Calculated properties

Crystal	Symmetry	Case	Functional	Remark	Result
alpha-quartz SiO2	P3221	P on Si's site next to S on O's site, charge -1, C1 symmetry	RPBE at r²SCAN's lattice	further local modes may be missing	⟨d(P–O)⟩ over 3 O neighbors of the defect P 1.693 Å
α-Al2O3	R-3c	P on Al's site, charge 0, C3 symmetry	PBEsol at r²SCAN's lattice	-	average P–O bond length (3 bonds of the defect P, 80-site supercell, single k-point) 1.807 Å